Compound, Space group, Case, Theory, Remark, Result
c-BN, -, complex of Mg substituting for B and a vacancy on the B sublattice, r2SCAN meta-GGA, Mg_B–v_B(-4) may not be converged; Mg_B–v_B can rearrange into a lower defect; v_B(-3) may not be converged, complex binding energy for (Mg_B-V_B)^4- formed from Mg_B^1- + V_B^3- (energy released on pairing) -1.73 eV
vasilite (Pd16S7), -, dilute solid solution of manganese, r2SCAN meta-GGA, it replaces Pd, enthalpy of dissolution per solute atom at saturation -0.07 eV; relaxation volume ΔV_rel 1.4 Å³ per solute atom; magnetic moment of the solute atom 4.2 μ_B
Bi2O3 (110), P-421c, "outermost layer O, subsurface Bi", r2SCAN meta-GGA, -, "surface relaxation Δz of the outer O atoms (relative to the slab center, outward positive) -0.32 Å"
LaCr6S8 (10-11), R-3, "outermost layer half a layer of La, subsurface S", r2SCAN meta-GGA, -, surface energy σ 0.65 J/m2
2H-AgInO2, P63/mmc, "(21-30) surface, ending in AgO2 over 2 In, from the bulk band edges", HSE06 hybrid DFT, -, electron affinity 4.27 eV
BaCo2Ge2 (101), I4/mmm, "outermost layer half a layer of Ba, subsurface Co", r2SCAN meta-GGA, -, electron work function 2.59 eV
InGaZnO4, P2/m, "complex of Mg substituting for Zn and a vacancy on the In sublattice, an ordered alloy", r2SCAN meta-GGA, the host may rearrange around Mg_Zn–v_In(0); Mg_Zn–v_In can rearrange into a lower defect; the host may rearrange around v_In(0), complex binding energy for (Mg_Zn-V_In)^0 formed from Mg_Zn^0 + V_In^0 (energy released on pairing) -0.25 eV
Sn0.738Si0.262O2, P42/mnm, random substitutional alloy, r2SCAN meta-GGA, -, E_form -2.04 eV per atom